DFT results

W(100) without adsorbates, one impact of a neutral 8 eV He atom, projectile launched perpendicular to the surface, aimed to miss one top-layer tungsten atom by 1.21 Å and another by 1.58 Å, 0 K target, depths taken from the highest host atom, negative above it by r²SCAN molecular dynamics (remark: one trajectory, not a mean) => ΔE_pot(t = 92.9 fs) 0.67 eV
Pt(111) without adsorbates, one impact of a neutral 14.3 eV Xe atom, impact at 45° to the surface normal on a slab at 0 K, incoming line at perpendicular distances of 1.09 and 1.00 Å from two uppermost Pt atoms, depth positive below the highest host atom and negative above by r²SCAN molecular dynamics (remark: one trajectory, not a mean) => ΔE_pot(t = 1.3 fs) -0.06 eV, ΔE_pot(t = 16.5 fs) -0.10 eV, ΔE_pot(t = 30.6 fs) -0.11 eV, ΔE_pot(t = 44.8 fs) 0.01 eV, ΔE_pot(t = 59 fs) 0.45 eV, ΔE_pot(t = 73.7 fs) 2.47 eV